DFT results

compound & space group & case & method & remark & result \\
\hline
tetragonal WSi$_2$ & I4/mmm & (102) surface plane, outer planes as cut: Si/Si/W/Si at depths of 0.0/0.4/0.8/1.2 Å, axes: 3.2 × 3.2 × 7.9 Å & r2SCAN+rVV10//rev-vdW-DF2 & not checked against measurements & surface energy (at mid-range chemical potentials) 2.98 J/m2 \\
orthorhombic TiSi$_2$ & Fddd & suspended (001)-oriented film, 0.64 nm in thickness,, 3-atomic-layer slab with an ordered overlayer of 5.1 F atoms per nm² adsorbed on its upper surface, axes chosen so that a < b < c & r²SCAN & magnetic here, unlike the bulk, perhaps spuriously; functionals differ widely on its moments & largest atomic magnetic moment 0.33 μB; lowest atomic magnetic moment (negative if opposed to the largest) -0.08 μB; net sum of the atomic magnetic moments (per 10-atom cell) 0.29 μB \\
monoclinic HfO2 & P21/c & vacancy of Hf, charge -3, spin 1/2, about C1 symmetry, nucleus: O with 2 Hf at 1.91 to 1.95 Å, 2.85 Å from the atom with the most spin & HSE06 & this charge is never the stable one & principal ¹⁷O hyperfine value (smallest in size) -1.12 MHz; principal ¹⁷O hyperfine value (middle in size) -1.51 MHz; principal ¹⁷O hyperfine value (largest in size) -9.21 MHz; core-polarization part of the isotropic ¹⁷O hyperfine coupling 1.88 MHz \\
I⁺ + Br + 2e⁻ channel of gas-phase IBr electron ionization & - & - & r2SCAN-D4//ωB97X-D3(BJ) & not checked against measurements & thermochemical threshold energy at 0 K 12.17 eV \\
gaseous PH2(NH2) & - & name: aminophosphine & ωB97X-D3(BJ) & - & zero-point energy 1.206 eV; lowest harmonic wavenumber 353 cm-1; highest harmonic wavenumber 3702 cm-1 \\
reaction NiCp(NO)(g) + 2 SiH4(g) → NiSi2(s) + 2 C2H2(g) + CO(g) + 3 H2(g) + NH3(g) & - & - & ωB97M-V with measured sublimation enthalpies and rev-vdW-DF2's formation energy of the solid & this method missed its lab check & reaction enthalpy at 298 K -1.01 eV \\
pair of neutral S and Bi atoms in vacuum & - & lowest electronic state obtained, classical binary collision, repulsive part of the potential only, energy in the centre-of-mass frame & scalar-relativistic ωB97M-V & not checked against measurements & momentum-transfer cross section (at 100 eV) 4.66 Å²; momentum-transfer cross section (at 300 eV) 2.83 Å²; momentum-transfer cross section (at 1000 eV) 1.51 Å²; momentum-transfer cross section (at 3000 eV) 0.762 Å² \\
amorphous In-Ga-Zn-O (In:Ga:Zn = 2:3:1) & - & Ga atom (bonded to 4 O; 3.56 Å from the defect) at interstitial H (charge -1; as H on metal; nearest metals Zn at 1.6 Å, Ga at 2.6 Å, Ga at 2.7 Å, Ga at 3.1 Å and Ga at 3.1 Å) & HSE06 on r2SCAN geometries & such values missed their lab check; a learned potential made the glass; usually not the lowest form at this charge & quadrupole coupling C_Q of ⁷¹Ga -20.5 MHz \\